* tetragonal VAsO5 (vanadyl arsenate) (P4/nmm), lattice fixed to that of VPO5: HSE06+D3 lowest zone-center optical phonon frequency (negative if imaginary) -134.7 cm^-1
* cubic ZrCuIn (F-43m): LDA lowest zone-center optical phonon frequency (negative if imaginary) 181.6 cm^-1
* triclinic In2Ga4NP4As (P1), under biaxial strain of +1% in the (100) plane: HSE lowest zone-center optical phonon frequency (negative if imaginary) 70.97 cm^-1
* InAsS3 (Cmc21): rVV10 lowest zone-center optical phonon frequency (negative if imaginary) 25.86 cm^-1
* trigonal TaVN2 (P31m): GGA-PBEsol lowest zone-center optical phonon frequency (negative if imaginary) 147.0 cm^-1
* tetragonal Fe4Ag5 (I4/mmm), lattice fixed to that of Fe4Pt5: MACE-MPA-0 (machine-learned potential) lowest zone-center optical phonon frequency (negative if imaginary) 69.56 cm^-1
* cubic RuAuZnSn (F-43m): r²SCAN (remark: doubtful: differences from other cells or methods may come from unequal k-meshes, smearings or other settings) lowest zone-center optical phonon frequency (negative if imaginary) 88.68 cm^-1
* monoclinic SnMo2S5Se (Cm), under biaxial strain of -3% in the (001) plane: rVV10 lowest zone-center optical phonon frequency (negative if imaginary) 73.99 cm^-1